DFT results

- a-Zr$_{11.9}$La$_{4.4}$Te$_{17.7}$O$_{65.9}$: r²SCAN+rVV10 (remark: a learned potential made the glass; this method failed its lab check; its conductivities tend to be low) Allen–Feldman κ at 600 K 0.682 W/m·K
- a-Si$_{20.3}$Zr$_7$Ge$_6$O$_{66.7}$: r²SCAN+rVV10 (remark: a learned potential made the glass) constant-volume specific heat (harmonic approximation, 500 K) 0.751 J/g·K, constant-volume specific heat (harmonic approximation, 600 K) 0.793 J/g·K
- amorphous As42Ge13Se45: r²SCAN+rVV10 (remark: a learned potential made the glass) constant-volume specific heat (harmonic approximation, 500 K) 0.320 J/g·K, constant-volume specific heat (harmonic approximation, 600 K) 0.322 J/g·K
- amorphous W57B31Nb12: r2SCAN meta-GGA (remark: a learned potential made the glass; this method failed its lab check) sum of electronic and vibrational thermal conductivities at 300 K 4.93 W/m·K, electron thermal conductivity at 300 K 4.40 W/m·K, phononic thermal conductivity k$_{ph}$ at 300 K 0.53 W/m·K